Simulation summary

Formula & System & Method & Remark & ΔE$_B$(Zn 2p3/2) relative to the substrate line [eV] & ΔBE_initial(Zn 2p3/2) vs. substrate peak [eV] \\
\hline
ZnO(0001) (wurtzite, hydroxylated, 5.6 bridging OH/nm²) & surface Zn atom (bonded to 4 O; 1.3 Å below the adsorbate-free surface's top heavy atom; one of 2 alike) beside intact adsorbed NH3, adsorbed at an areal density of 0.92/nm² & r2SCAN ΔSCF on r2SCAN+rVV10 geometries & the slab has an unscreened polarization field; the slab's own field lowers the top's lines by roughly 0.2 eV against the substrate's; a bond of the surface opens & 0.41 & 0.21 \\